{"formula": "trigonal In2AlNP2", "sg": "P3m1", "xc": "DFT-HSE06", "calculated bandgap energy [eV]": 0.00}
{"formula": "Ba3NAs", "sg": "Pm-3m", "case": "+1% uniaxial strain along [111], other dimensions held", "xc": "PBE0", "calculated bandgap energy [eV]": 0.89}
{"formula": "hexagonal K5LiSe3", "sg": "P-62m", "case": "at p = 3 GPa", "xc": "DFT-PBE", "change in cell volume [%]": -16.36}
{"formula": "orthorhombic Ti2Sn3O10", "sg": "Cmmm", "case": "+4.5% [001]/[010] shear strain", "xc": "rigid-ion Morse (force field)", "elastic strain energy [meV/atom]": 8.128, "tangential stress [GPa]": 5.108}
{"formula": "hexagonal TaSnSe4", "sg": "P-6m2", "xc": "PBE+D3(BJ)", "ρ × λ parallel to the c axis [10⁻¹⁶ Ω m²]": 44.86}
{"formula": "hexagonal Mn2SeTe", "sg": "P-6m2", "xc": "MACE-MPA-0 (machine-learned potential)", "minimum optical phonon frequency ω_min at the Γ point (imaginary modes negative) [1/cm]": 100.9}
{"formula": "hexagonal Ni6AlSn2", "sg": "P-62m", "xc": "DFT-PBE", "remark": "without LO-TO splitting", "highest optical phonon frequency at Γ [1/cm]": 361}
{"formula": "monoclinic FeNiAs2O8", "sg": "Pc", "xc": "PBE+U", "maximum site-projected spin moment [μB]": 4.260}